Calculated properties

GAM run on monoclinic AlNbO4 in C2/m, P substituting for O (site 1 of 4), 1 in 32 finished: total magnetic moment per cell = 1 μ_B, highest spin moment of any atom = 0.358 μ_B
r2SCAN run on TaVRuAl in F-43m, neutral Ta vacancy, 32-atom cell (remark: doubtful: the moment doesn't fit the electron count, so bands are partly filled on this k-mesh) finished: total magnetic moment per cell = 19.17 μ_B, highest spin moment of any atom = 2.198 μ_B
PBEsol run on 2H-BaNiO3 in P63/mmc, Rh substituting for Ni, 1 in 6 (remark: doubtful: the cell isn't fully relaxed) finished: total magnetic moment per cell = 1 μ_B, highest spin moment of any atom = 0.492 μ_B
HISS run on FePd2O6, Ni substitutional on Pd in a sheet, 1 in 8 finished: total magnetic moment per cell = 8 μ_B, highest spin moment of any atom = 2.012 μ_B
r²SCAN+rVV10 run on triclinic InCrBF6 in #1, O substitutional on F (site 4 of 6), 8.33% O finished: total magnetic moment per cell = 7 μ_B, highest spin moment of any atom = 3.015 μ_B
PBEsol run on cubic double perovskite strontium aluminum tantalate, In substitutional on Ta, 1 in 4 (remark: doubtful: the moment doesn't fit the electron count, so bands are partly filled on this k-mesh) finished: total magnetic moment per cell = 1.231 μ_B, highest spin moment of any atom = 0.077 μ_B
LDA run on cubic Ru3Sn7 in #229, Fe substitutional on Sn (7-fold site), 1 in 28 (remark: doubtful: the moment doesn't fit the electron count, so bands are partly filled on this k-mesh) finished: total magnetic moment per cell = 3.739 μ_B, highest spin moment of any atom = 3.032 μ_B
LAK run on rhombohedral FrRb2Au3Bi2 in #166, Ge substitutional on Bi, 1 in 8 (remark: doubtful: the moment doesn't fit the electron count, so bands are partly filled on this k-mesh) finished: total magnetic moment per cell = 0.750 μ_B, highest spin moment of any atom = 0.115 μ_B